Computed values

PET-OMat-S (machine-learned potential) predicts that MnFeCo6 (space group P4/mmm, No. 123) has an elastic stiffness c44 of 126.5 GPa. SevenNet-l3i5 (machine-learned potential) predicts that Zr5Al2C3 (space group R-3m, No. 166) has an elastic stiffness c44 of 75.05 GPa. PET-MAD-S 1.6 (machine-learned potential) gives GaAlInP3 (space group P3m1, No. 156) an elastic stiffness c44 of 35.19 GPa. MACE-MPA-0 (machine-learned potential) predicts that RuRhAl (space group P3m1) has an elastic stiffness c44 of 89.39 GPa, a Poisson's ratio (Voigt–Reuss–Hill average) of 0.308, a longitudinal sound speed in the polycrystalline material of 6.365 km/s, a vt (polycrystal) of 3.353 km/s and an elastic Debye temperature θD of 462.4 K.